Simulation summary

*HCO → *CO + *H over Rh(111)
functional: r²SCAN+rVV10//rev-vdW-DF2
remark: the same calculation in rev-vdW-DF2 missed its lab check; the slab's lower magnetic state isn't used
E_a from the adsorbed reactant: 0.31 eV

Al(CH3CH(CH2)CH3)3Cl* → Al(CH3CH(CH2)CH3)2Cl* + CH3CH(CH2)CH3* on the Al/Ni-terminated NiAl(110) surface
functional: rev-vdW-DF2
remark: this method missed its lab check; only an estimate, as no saddle converged
E_a from the adsorbed reactant: 0.43 eV